bixbyite In2O3 (Ia-3), Cu migration by the interstitial mechanism, path: the lowest for long-range travel, charge +2 by PBEsol (remark: a rival form or path lies close; the supercell may bias an open shell's anisotropy; not checked against measurements) => lowest principal value of the saddle's elastic dipole less the ground state's orientation average (positive if it expands the crystal) 3.0 eV, middle principal value of the saddle's elastic dipole less the ground state's orientation average (positive if it expands the crystal) 4.0 eV, highest principal value of the saddle's elastic dipole less the ground state's orientation average (positive if it expands the crystal) 6.8 eV
α-Al2O3 (R-3c), Ag migration by the interstitial mechanism, path: the lowest for long-range travel within one plane, charge +1 by r2SCAN (remark: a rival form or path lies close; not checked against measurements) => lowest principal value of the saddle's elastic dipole less the ground state's orientation average (positive if it expands the crystal) -7.2 eV, middle principal value of the saddle's elastic dipole less the ground state's orientation average (positive if it expands the crystal) -2.8 eV, highest principal value of the saddle's elastic dipole less the ground state's orientation average (positive if it expands the crystal) 9.5 eV
gold (Au) (Fm-3m), diffusion of Au-site W via Au vacancies, path: the lowest for long-range travel by PBEsol (remark: this method missed its lab check) => lowest principal value of the saddle's elastic dipole less the ground state's orientation average (positive if it expands the crystal) 0.6 eV, middle principal value of the saddle's elastic dipole less the ground state's orientation average (positive if it expands the crystal) 3.0 eV, highest principal value of the saddle's elastic dipole less the ground state's orientation average (positive if it expands the crystal) 9.1 eV
baddeleyite (zirconium(IV) oxide), Au hopping between interstitial positions, path: the lowest for long-range travel within one plane, charge +3 by r2SCAN (remark: a rival form or path lies close; not checked against measurements) => lowest principal value of the saddle's elastic dipole less the ground state's orientation average (positive if it expands the crystal) 3.2 eV, middle principal value of the saddle's elastic dipole less the ground state's orientation average (positive if it expands the crystal) 17.3 eV, highest principal value of the saddle's elastic dipole less the ground state's orientation average (positive if it expands the crystal) 39.7 eV
diamond-cubic Ge (Fd-3m), Ag migration by the interstitial mechanism, path: the lowest for long-range travel, charge +1 by PBEsol (remark: the same calculation in r2SCAN missed its lab check) => lowest principal value of the saddle's elastic dipole less the ground state's orientation average (positive if it expands the crystal) -1.1 eV, middle principal value of the saddle's elastic dipole less the ground state's orientation average (positive if it expands the crystal) 2.8 eV, highest principal value of the saddle's elastic dipole less the ground state's orientation average (positive if it expands the crystal) 2.8 eV
beta-Ga2O3 (C2/m), F migration by the interstitial mechanism, path: the lowest for long-range travel along one line, charge -1 by r2SCAN (remark: not checked against measurements) => lowest principal value of the saddle's elastic dipole less the ground state's orientation average (positive if it expands the crystal) -7.8 eV, middle principal value of the saddle's elastic dipole less the ground state's orientation average (positive if it expands the crystal) -0.4 eV, highest principal value of the saddle's elastic dipole less the ground state's orientation average (positive if it expands the crystal) 3.3 eV
c-boron nitride, diffusion of N-site P via N vacancies, path: the lowest for long-range travel, charge +1 by PBEsol (remark: not checked against measurements) => lowest principal value of the saddle's elastic dipole less the ground state's orientation average (positive if it expands the crystal) -9.5 eV, middle principal value of the saddle's elastic dipole less the ground state's orientation average (positive if it expands the crystal) 0.0 eV, highest principal value of the saddle's elastic dipole less the ground state's orientation average (positive if it expands the crystal) 34.5 eV
4H-SiC (P63mc), B migration by the vacancy mechanism, path: the lowest for long-range travel within one plane, on Si's site, paired with a vacancy of Si, charge -2 by r2SCAN (remark: a rival form or path lies close; the pair may not be bound; the supercell may bias an open shell's anisotropy; not checked against measurements) => lowest principal value of the saddle's elastic dipole less the ground state's orientation average (positive if it expands the crystal) -11.3 eV, middle principal value of the saddle's elastic dipole less the ground state's orientation average (positive if it expands the crystal) -0.5 eV, highest principal value of the saddle's elastic dipole less the ground state's orientation average (positive if it expands the crystal) 10.4 eV
rutile germanium(IV) oxide, Ga hopping between interstitial positions, path: the lowest for long-range travel along one line, charge +3 by PBEsol (remark: a rival form or path lies close; not checked against measurements) => lowest principal value of the saddle's elastic dipole less the ground state's orientation average (positive if it expands the crystal) -8.0 eV, middle principal value of the saddle's elastic dipole less the ground state's orientation average (positive if it expands the crystal) 1.1 eV, highest principal value of the saddle's elastic dipole less the ground state's orientation average (positive if it expands the crystal) 1.1 eV
rock salt titanium(III) nitride (Fm-3m), He hopping between interstitial positions, path: the lowest for long-range travel by r2SCAN (remark: not checked against measurements) => lowest principal value of the saddle's elastic dipole less the ground state's orientation average (positive if it expands the crystal) -8.3 eV, middle principal value of the saddle's elastic dipole less the ground state's orientation average (positive if it expands the crystal) 6.1 eV, highest principal value of the saddle's elastic dipole less the ground state's orientation average (positive if it expands the crystal) 14.3 eV
β-trisilicon tetranitride, Cr hopping between interstitial positions, path: the lowest for long-range travel along one line, charge +2 by PBEsol (remark: the supercell may bias an open shell's anisotropy; not checked against measurements) => lowest principal value of the saddle's elastic dipole less the ground state's orientation average (positive if it expands the crystal) -1.3 eV, middle principal value of the saddle's elastic dipole less the ground state's orientation average (positive if it expands the crystal) -0.8 eV, highest principal value of the saddle's elastic dipole less the ground state's orientation average (positive if it expands the crystal) 4.5 eV
monoclinic hafnium(IV) oxide (P2_1/c), Co hopping between interstitial positions, path: the lowest for long-range travel along one line, charge +2 by HSE06 (remark: a change of spin could lower the barrier; a rival form or path lies close; the supercell may bias an open shell's anisotropy; not checked against measurements) => lowest principal value of the saddle's elastic dipole less the ground state's orientation average (positive if it expands the crystal) 0.6 eV, middle principal value of the saddle's elastic dipole less the ground state's orientation average (positive if it expands the crystal) 9.0 eV, highest principal value of the saddle's elastic dipole less the ground state's orientation average (positive if it expands the crystal) 17.2 eV
diamond cubic elemental silicon, Zr hopping between interstitial positions, path: the lowest for long-range travel, charge +1 by PBEsol (remark: a change of spin could lower the barrier; the same calculation in r2SCAN missed its lab check) => lowest principal value of the saddle's elastic dipole less the ground state's orientation average (positive if it expands the crystal) -6.8 eV, middle principal value of the saddle's elastic dipole less the ground state's orientation average (positive if it expands the crystal) 8.1 eV, highest principal value of the saddle's elastic dipole less the ground state's orientation average (positive if it expands the crystal) 10.6 eV
hexagonal La2O3 (P-3m1), Ti migration by the vacancy mechanism, path: the lowest for long-range travel within one plane, on La's site, paired with a vacancy of La, charge -2 by r2SCAN (remark: not checked against measurements) => lowest principal value of the saddle's elastic dipole less the ground state's orientation average (positive if it expands the crystal) 5.0 eV, middle principal value of the saddle's elastic dipole less the ground state's orientation average (positive if it expands the crystal) 9.4 eV, highest principal value of the saddle's elastic dipole less the ground state's orientation average (positive if it expands the crystal) 21.7 eV
hcp elemental ruthenium (P6_3/mmc), diffusion of Ru-site Ti via Ru vacancies, path: the lowest for long-range travel by RPBE (remark: a rival form or path lies close; the same calculation in PBEsol missed its lab check) => lowest principal value of the saddle's elastic dipole less the ground state's orientation average (positive if it expands the crystal) -0.7 eV, middle principal value of the saddle's elastic dipole less the ground state's orientation average (positive if it expands the crystal) 0.7 eV, highest principal value of the saddle's elastic dipole less the ground state's orientation average (positive if it expands the crystal) 10.9 eV
α-titanium (P6_3/mmc), diffusion of Ti-site In via Ti vacancies, path: the lowest for long-range travel within one plane by r2SCAN (remark: a rival form or path lies close; the same calculation in PBEsol missed its lab check) => lowest principal value of the saddle's elastic dipole less the ground state's orientation average (positive if it expands the crystal) -6.4 eV, middle principal value of the saddle's elastic dipole less the ground state's orientation average (positive if it expands the crystal) -1.5 eV, highest principal value of the saddle's elastic dipole less the ground state's orientation average (positive if it expands the crystal) 5.0 eV